Computed values

Formula, Space group, Functional, Result
LaInGe2, P4/mmm, r²SCAN, La 5d contribution to N(E_F) in states per eV per La atom 0.32; La 4f contribution to N(E_F) in states per eV per La atom 0.16; In 5s contribution to N(E_F) in states per eV per In atom 0.077; In 5p contribution to N(E_F) in states per eV per In atom 0.21; Ge 4s contribution to N(E_F) in states per eV per Ge atom 0.052; Ge 4p contribution to N(E_F) in states per eV per Ge atom 0.43
orthorhombic Y6AlSi2, No. 71, r²SCAN, Y 4d contribution to N(E_F) in states per eV per Y atom 0.75; Al 3p contribution to N(E_F) in states per eV per Al atom 0.20; Si 3p contribution to N(E_F) in states per eV per Si atom 0.14